DFT results

According to ωB97M-V//ωB97X-D3(BJ), gaseous Ge(SMe)4 (name: tetrakis(methanethiolato)germane) has a weight of S-centered 3p orbitals in the relaxed anion's excess-electron orbital of 52 %, a weight of Ge-centered 4s orbitals in the relaxed anion's excess-electron orbital of 22 %, a weight of Ge-centered 4p orbitals in the relaxed anion's excess-electron orbital of 19 % and a √⟨r²⟩ of the excess-electron orbital at the anion's equilibrium structure of 2.5 Å.